First-principles data

Q: What does DFT (r2SCAN) give for majindeite (Mg<sub>2</sub>Mo<sub>3</sub>O<sub>8</sub>)?
A: The band edge's slope at 300 K (conduction edge at a fixed lattice) is -0.15 meV/K, the band edge's zero point shift (conduction edge at a fixed lattice) is -331 meV and the band edge's shift at 300 K (conduction edge at a fixed lattice) is -352 meV.

Q: What does DFT (r2SCAN) give for ordered Cd<sub>0.5</sub>Zn<sub>0.5</sub>Te (P-4m2, tetragonal)?
A: The band edge's slope at 300 K (valence edge at a fixed lattice) is 0.13 meV/K, the band edge's zero point shift (valence edge at a fixed lattice) is 19 meV and the band edge's shift at 300 K (valence edge at a fixed lattice) is 50 meV.

Q: What does DFT (r2SCAN) give for LiGe2N3 (Cmc21)?
A: The band edge's slope at 300 K (conduction edge at a fixed lattice) is -0.25 meV/K, the band edge's zero point shift (conduction edge at a fixed lattice) is -137 meV and the band edge's shift at 300 K (conduction edge at a fixed lattice) is -177 meV.

Task: estimate the DFT (r2SCAN) result for Ag2GaAlSe4 (I-4).
Answer: band edge's slope at 300 K (conduction edge at a fixed lattice) -0.13 meV/K, band edge's zero point shift (conduction edge at a fixed lattice) -23 meV and band edge's shift at 300 K (conduction edge at a fixed lattice) -50 meV

Task: estimate the DFT (r2SCAN) result for Ag2 S3 Si1 (P2<sub>1</sub>/c, monoclinic).
Answer: band edge's slope at 300 K (valence edge at a fixed lattice) 0.26 meV/K, band edge's zero point shift (valence edge at a fixed lattice) 65 meV and band edge's shift at 300 K (valence edge at a fixed lattice) 122 meV

Q: What does DFT (r2SCAN) give for cubic rubidium magnesium trifluoride?
A: The band edge's slope at 300 K (valence edge at a fixed lattice) is 0.85 meV/K, the band edge's zero point shift (valence edge at a fixed lattice) is 493 meV and the band edge's shift at 300 K (valence edge at a fixed lattice) is 628 meV.

Task: estimate the DFT (r2SCAN) result for ordered Hf<sub>0.25</sub>Zr<sub>0.75</sub>O<sub>2</sub> (P1, triclinic).
Answer: band edge's slope at 300 K (valence edge at a fixed lattice) 0.36 meV/K, band edge's zero point shift (valence edge at a fixed lattice) 259 meV and band edge's shift at 300 K (valence edge at a fixed lattice) 313 meV

Q: What does DFT (r2SCAN) give for Ag1 In5 Se4 Te4 (P-42m, tetragonal) (remark: By 300 K the gap moves by over half of itself, which is too much for a theory of second order)?
A: The band edge's slope at 300 K (valence edge at a fixed lattice) is 0.26 meV/K, the band edge's zero point shift (valence edge at a fixed lattice) is 29 meV and the band edge's shift at 300 K (valence edge at a fixed lattice) is 93 meV.

Q: What does DFT (r2SCAN) give for ordered In<sub>0.875</sub>Ga<sub>0.125</sub>P (F-43m, cubic)?
A: The band edge's slope at 300 K (valence edge at a fixed lattice) is 0.12 meV/K, the band edge's zero point shift (valence edge at a fixed lattice) is 26 meV and the band edge's shift at 300 K (valence edge at a fixed lattice) is 50 meV.

Task: estimate the DFT (r2SCAN) result for monoclinic zinc diarsenide.
Answer: band edge's slope at 300 K (valence edge at a fixed lattice) 0.13 meV/K, band edge's zero point shift (valence edge at a fixed lattice) 19 meV and band edge's shift at 300 K (valence edge at a fixed lattice) 47 meV

Q: What does DFT (r2SCAN) give for cubic strontium difluoride?
A: The band edge's slope at 300 K (conduction edge at a fixed lattice) is -0.47 meV/K, the band edge's zero point shift (conduction edge at a fixed lattice) is -217 meV and the band edge's shift at 300 K (conduction edge at a fixed lattice) is -292 meV.

Q: What does DFT (r2SCAN) give for wurtz-stannite Cu<sub>2</sub>HgSiS<sub>4</sub>?
A: The band edge's slope at 300 K (valence edge at a fixed lattice) is 0.04 meV/K, the band edge's zero point shift (valence edge at a fixed lattice) is 28 meV and the band edge's shift at 300 K (valence edge at a fixed lattice) is 32 meV.

Q: What does DFT (r2SCAN) give for CaZnP (C2/m)?
A: The band edge's slope at 300 K (conduction edge at a fixed lattice) is -0.32 meV/K, the band edge's zero point shift (conduction edge at a fixed lattice) is -55 meV and the band edge's shift at 300 K (conduction edge at a fixed lattice) is -120 meV.

Q: What does DFT (r2SCAN) give for LiBiF4 (I41/a)?
A: The band edge's slope at 300 K (valence edge at a fixed lattice) is 0.51 meV/K, the band edge's zero point shift (valence edge at a fixed lattice) is 462 meV and the band edge's shift at 300 K (valence edge at a fixed lattice) is 526 meV.

Q: What does DFT (r2SCAN) give for O6 Sc3 Y1 (P2<sub>1</sub>/m, monoclinic)?
A: The band edge's slope at 300 K (valence edge at a fixed lattice) is 0.17 meV/K, the band edge's zero point shift (valence edge at a fixed lattice) is 226 meV and the band edge's shift at 300 K (valence edge at a fixed lattice) is 245 meV.

Q: What does DFT (r2SCAN) give for ordered ZnTe<sub>0.75</sub>Se<sub>0.25</sub> (P-43m, cubic)?
A: The band edge's slope at 300 K (conduction edge at a fixed lattice) is -0.16 meV/K, the band edge's zero point shift (conduction edge at a fixed lattice) is -19 meV and the band edge's shift at 300 K (conduction edge at a fixed lattice) is -58 meV.

Task: estimate the DFT (r2SCAN) result for MoO3 (Pna21).
Answer: band edge's slope at 300 K (conduction edge at a fixed lattice) -0.11 meV/K, band edge's zero point shift (conduction edge at a fixed lattice) -205 meV and band edge's shift at 300 K (conduction edge at a fixed lattice) -224 meV

Task: estimate the DFT (r2SCAN) result for ordered Mg<sub>0.125</sub>Zn<sub>0.875</sub>O (Cm, monoclinic).
Answer: band edge's slope at 300 K (conduction edge at a fixed lattice) -0.16 meV/K, band edge's zero point shift (conduction edge at a fixed lattice) -90 meV and band edge's shift at 300 K (conduction edge at a fixed lattice) -116 meV

Q: What does DFT (r2SCAN) give for wurtzite MgSe (P63mc)?
A: The band edge's slope at 300 K (valence edge at a fixed lattice) is 0.49 meV/K, the band edge's zero point shift (valence edge at a fixed lattice) is 100 meV and the band edge's shift at 300 K (valence edge at a fixed lattice) is 206 meV.

Q: What does DFT (r2SCAN) give for CdS (P63mc)?
A: The band edge's slope at 300 K (conduction edge at a fixed lattice) is -0.22 meV/K, the band edge's zero point shift (conduction edge at a fixed lattice) is -36 meV and the band edge's shift at 300 K (conduction edge at a fixed lattice) is -87 meV.

Q: What does DFT (r2SCAN) give for Cs1 Cu1 Se4 Sm2 (Cmcm, orthorhombic)?
A: The band edge's slope at 300 K (conduction edge at a fixed lattice) is -0.15 meV/K, the band edge's zero point shift (conduction edge at a fixed lattice) is -46 meV and the band edge's shift at 300 K (conduction edge at a fixed lattice) is -77 meV.

Q: What does DFT (r2SCAN) give for magnesium carbodiimide (MgCN<sub>2</sub>) (R-3m, rhombohedral)?
A: The band edge's slope at 300 K (valence edge at a fixed lattice) is 0.38 meV/K, the band edge's zero point shift (valence edge at a fixed lattice) is 263 meV and the band edge's shift at 300 K (valence edge at a fixed lattice) is 323 meV.

Q: What does DFT (r2SCAN) give for As4 Cd1 In2 Si1 (I-42m, tetragonal)?
A: The band edge's slope at 300 K (valence edge at a fixed lattice) is 0.11 meV/K, the band edge's zero point shift (valence edge at a fixed lattice) is 18 meV and the band edge's shift at 300 K (valence edge at a fixed lattice) is 42 meV.

Task: estimate the DFT (r2SCAN) result for BaCuSi2P3 (P21/m).
Answer: band edge's slope at 300 K (conduction edge at a fixed lattice) -0.18 meV/K, band edge's zero point shift (conduction edge at a fixed lattice) -34 meV and band edge's shift at 300 K (conduction edge at a fixed lattice) -73 meV

Task: estimate the DFT (r2SCAN) result for Ag2 Al1 B1 S4 (I-4, tetragonal).
Answer: band edge's slope at 300 K (valence edge at a fixed lattice) 0.14 meV/K, band edge's zero point shift (valence edge at a fixed lattice) 59 meV and band edge's shift at 300 K (valence edge at a fixed lattice) 81 meV

Q: What does DFT (r2SCAN) give for sanmartinite (zinc tungsten oxide)?
A: The band edge's slope at 300 K (valence edge at a fixed lattice) is 0.32 meV/K, the band edge's zero point shift (valence edge at a fixed lattice) is 236 meV and the band edge's shift at 300 K (valence edge at a fixed lattice) is 292 meV.

Q: What does DFT (r2SCAN) give for Ge2 In1 O8 Ta1 (I-4m2, tetragonal)?
A: The band edge's slope at 300 K (conduction edge at a fixed lattice) is -0.33 meV/K, the band edge's zero point shift (conduction edge at a fixed lattice) is -180 meV and the band edge's shift at 300 K (conduction edge at a fixed lattice) is -233 meV.

Q: What does DFT (r2SCAN) give for ordered Ge<sub>0.25</sub>Si<sub>0.75</sub> (P-4m2, tetragonal)?
A: The band edge's slope at 300 K (valence edge at a fixed lattice) is 0.12 meV/K, the band edge's zero point shift (valence edge at a fixed lattice) is 29 meV and the band edge's shift at 300 K (valence edge at a fixed lattice) is 51 meV.

Task: estimate the DFT (r2SCAN) result for Ba2 O3 Zn1 (C2/c, monoclinic).
Answer: band edge's slope at 300 K (valence edge at a fixed lattice) 0.37 meV/K, band edge's zero point shift (valence edge at a fixed lattice) 265 meV and band edge's shift at 300 K (valence edge at a fixed lattice) 328 meV

Q: What does DFT (r2SCAN) give for Al2GeSe (I-42d)?
A: The band edge's slope at 300 K (valence edge at a fixed lattice) is 0.30 meV/K, the band edge's zero point shift (valence edge at a fixed lattice) is 53 meV and the band edge's shift at 300 K (valence edge at a fixed lattice) is 113 meV.

Q: What does DFT (r2SCAN) give for Ag2 B1 Ga1 S4 (I-4, tetragonal)?
A: The band edge's slope at 300 K (valence edge at a fixed lattice) is 0.10 meV/K, the band edge's zero point shift (valence edge at a fixed lattice) is 47 meV and the band edge's shift at 300 K (valence edge at a fixed lattice) is 61 meV.

Q: What does DFT (r2SCAN) give for Cs3NiF7 (P4/mbm) (remark: The zero-point shift is larger than 1.5 eV, far beyond any that we have tested, so it's doubtful; By 300 K the gap moves by over half of itself, which is too much for a theory of second order)?
A: The band edge's slope at 300 K (valence edge at a fixed lattice) is 1.49 meV/K, the band edge's zero point shift (valence edge at a fixed lattice) is 284 meV and the band edge's shift at 300 K (valence edge at a fixed lattice) is 642 meV.